First-principles data

Crystal, Space group, Case, Method, Computed band gap [eV]
BaO2, "Cmcm, orthorhombic", "-3.6% uniaxial strain along [010], other dimensions held", PBEsol, 2.68
Pb2HgSn3Se6, "C2/m, monoclinic", -, ωB97X, 4.40